crystal & space group & system & functional & remark & result & measured \\
\hline
Cu3Au-type TiIr$_3$ & - & (311)-oriented surface, 6.9 Å film & HSE06 & - & work function 4.5 eV & - \\
MgLu$_2$Ge$_2$ & P4/mbm, no. 127 & (100)-oriented surface, 14.1 Å film & LDA & doubtful: it includes the strain energy of another functional's geometry & surface energy 1.6 J/m2 & - \\
L21 ScPd$_2$In & - & point defect Pt$_\text{Pd}$, 1 in 16 & HSE06 & - & substitution energy -0.3 eV & - \\
Ca$_3$Mg$_2$Ag & P4/mmm, no. 123 & point defect In$_\text{Mg}$, 1 in 8 & r2SCAN & - & substitution energy -1.1 eV & - \\
TaWV$_2$S$_8$ & P3m1, no. 156 & - & PBEsol+DMFT & - & largest lasting moment of a d shell in the paramagnet 0.510 μB; largest instantaneous moment of a d shell 1.821 μB & - \\
HgZn$_2$Te$_3$ & C2, no. 5 & point defect Ga$_\text{Hg}$, 1 in 4 & MACE-MPA-0 (machine-learned potential) & - & substitution energy -0.2 eV & - \\
CdMn$_2$Br$_6$ & - & point defect Vac$_\text{Cd}^{0}$ in a sheet, 36-atom cell & PBEsol & - & work function 5.9 eV & - \\
InSnSb & P3m1, no. 156 & - & LDA & - & density of states within about 0.2 eV of the Fermi level 0.394 states/eV per atom; mean Fermi velocity 8.526 10⁵ m/s & - \\
MgCd$_4$Se$_2$Te$_3$ & R3m, no. 160 & (11$\bar{2}$0)-oriented surface, 8.9 Å film & optB86b-vdW & doubtful: it includes the strain energy of another functional's geometry & surface energy 0.4 J/m2 & - \\
V$_5$Ge & Cmmm, no. 65 & (100)-oriented surface, 10.3 Å film & r2SCAN+D3(BJ)-ATM+SOC & - & density of states within about 0.2 eV of the Fermi level 0.982 states/eV per atom & - \\
CdOsF$_6$ & R$\bar{3}$, no. 148 & - & r2SCAN+rVV10 & doubtful: differences from other cells or methods may come from unequal k-meshes, smearings or other settings & largest spin moment on one atom 1.203 μB & - \\
Fe$_3$PtNi$_4$ & Cmmm, no. 65 & - & PBEsol & - & Poisson's ratio (Hill average) 0.310; longitudinal speed of sound in a polycrystal 5.699 km/s; transverse speed of sound in a polycrystal 2.987 km/s; elastic Debye temperature 441.9 K & - \\
TaNbMo$_2$Se$_8$ & Cm, no. 8 & - & LDA & - & theoretical band gap 0.0 eV & - \\
Ga$_6$AsSb$_5$ & R3, no. 146 & point defect Al$_\text{Ga}$ (site 4 of 4), 1 in 12 & vdW-DF2 & doubtful: it includes the strain energy of another functional's geometry & substitution energy -0.4 eV & - \\
AuSbTe & C2/c, no. 15 & - & PET-OMAD-S (machine-learned potential) & doubtful: it relaxed to a cell whose proportions differ from the given one's by over 8% & shear modulus (Hill average) 22.16 GPa; Young's modulus (Hill average) 55.61 GPa; Poisson's ratio (Hill average) 0.255; longitudinal speed of sound in a polycrystal 2.649 km/s; transverse speed of sound in a polycrystal 1.519 km/s; elastic Debye temperature 170.2 K & - \\
SrBiAsO$_5$ & P$\bar{1}$, no. 2 & - & r2SCAN & - & lattice constant a 5.858 Å; lattice constant b 7.065 Å; lattice constant c 7.110 Å & - \\
La$_3$Ag$_4$Sn$_2$Ge$_2$ & C2/m, no. 12 & (110)-oriented surface, 12.9 Å film & HSE06 & - & theoretical band gap 0.0 eV & - \\
cobalt arsenide sulfide & Pmn2$_1$, no. 31 & (010)-oriented surface, 18.1 Å film & PBEsol & - & work function 4.6 eV & - \\
Pt$_2$Al & Pnma, no. 62 & (100)-oriented surface, 5.4 Å film & PBEsol & doubtful: this method may have relaxed the cell to another structure than the given one & work function 4.9 eV & - \\
chalcopyrite silver indium disulfide & I$\bar{4}$2d, no. 122 & point defect Na$_\text{Ag}$, 25% Na & r2SCAN & - & theoretical widest gap near the Fermi level 1.104 eV; theoretical gap between filled and empty levels 1.104 eV & undoped AgInS2 (chalcopyrite, I-42d): band gap = 1.9 eV \\
HfNbAg & P4/nmm, no. 129 & - & r2SCAN+SOC & doubtful: it includes the strain energy of another functional's geometry & energy of formation -0.1 eV/atom & - \\
Cd$_2$Zn$_3$S$_2$Te$_3$ & R3m, no. 160 & - & PET-OMat-S (machine-learned potential) & without LO-TO splitting & top optical phonon 296 cm-1 & - \\
Na$_2$HgSnSe$_4$ & I$\bar{4}$, no. 82 & (100)-oriented surface, 6.7 Å film & PBEsol & - & surface energy 0.2 J/m2 & - \\
Ca$_3$FeN$_3$ & Cmcm, no. 63 & (001)-oriented surface, 9.9 Å film & MS1 & doubtful: it includes the strain energy of another functional's geometry & surface energy 0.8 J/m2 & - \\
CdZn$_4$Se$_2$Te$_3$ & Cm, no. 8 & point defect Vac$_\text{Se}^{0}$ (next to 1 Cd and 3 Zn), 30-atom cell & PBEsol & - & theoretical widest gap near the Fermi level 1.233 eV; theoretical gap between filled and empty levels 1.233 eV & - \\
Y$_9$In$_3$N$_2$ & P$\bar{3}$m1, no. 164 & - & r2SCAN+rVV10 & - & density of states within about 0.4 eV of the Fermi level 0.691 states/eV per atom & - \\
AgP$_2$BiSe$_6$ & R$\bar{3}$, no. 148 & - & LDA & - & mean electron mass 0.20 m_e & - \\
BaAg2SnS2Se2 & C2 & (100) surface, 4.1 Å film & vdW-DF-C09 & doubtful: it includes the strain energy of another functional's geometry & surface energy 0.5 J/m2 & - \\
CaYPd6 & P-6m2 & neutral Pd vacancy (site 1 of 2), 24-atom cell & HSE06 & - & density of states within about 0.4 eV of the Fermi level 0.275 states/eV per atom & - \\
gray arsenic & - & point defect Si$_\text{As}$, 1 in 54 & r2SCAN+rVV10 & - & theoretical gap between filled and empty levels 0.000 eV & - \\
RbNaS & P4/nmm, no. 129 & (100)-oriented surface, 4.7 Å film & HSE06 & - & mean distance to the nearest neighbour 2.821 Å; distance between the film's outermost nuclei 3.119 Å; shortest distance between two atoms 2.685 Å & - \\
TaWS$_4$ & Pmma, no. 51 & - & HSE06+D3(BJ) & - & energy of formation -1.1 eV/atom & - \\